First-principles data

Within harmonic transition-state theory on optB88-vdW//rev-vdW-DF2, CH2CHCH2O* → CH2CHCH2* + O* on Ru(0001) (remark: the same calculation in rev-vdW-DF2 missed its lab check on barriers) is found to have a log10 of the forward rate constant in s⁻¹ (200 °C) of 7.8, a log10 of the forward rate constant in s⁻¹ (300 °C) of 8.8, a log10 of the forward rate constant in s⁻¹ (400 °C) of 9.5 and a log10 of the backward rate constant in s⁻¹ (300 °C, per site at unit coverages) of -0.2.
Within harmonic transition-state theory on RPBE//rev-vdW-DF2, CHC(C)O* → CC(C)O* + H* on Mo(111) is found to have a log10 of the forward rate constant in s⁻¹ (200 °C) of -0.3, a log10 of the forward rate constant in s⁻¹ (300 °C) of 2.0, a log10 of the forward rate constant in s⁻¹ (400 °C) of 3.7 and a log10 of the backward rate constant in s⁻¹ (300 °C, per site at unit coverages) of 5.0.